HSE06 with spin–orbit coupling predicts that electrons in CaP2N4 (Cc) has a Seebeck coefficient at 300 K (doping 1e+18 per cm³) of -529 μV/K, a Seebeck coefficient at 300 K (doping 1e+19 per cm³) of -334 μV/K, a Seebeck coefficient at 300 K (doping 1e+20 per cm³) of -163 μV/K and a Seebeck coefficient at 300 K (doping 1e+21 per cm³) of -90 μV/K.